C2H7N3O2 in P-1, #2 (P = 2 GPa) was studied in rVV10, where its lowest optical phonon at the zone centre (negative if imaginary) equals 80.61 cm⁻¹. SnGe6S2Se5 in C2/m, #12 was studied in PET-MAD-S 1.6 (machine-learned potential) (remark: without LO-TO splitting), where its highest zone-center phonon equals 256 cm⁻¹.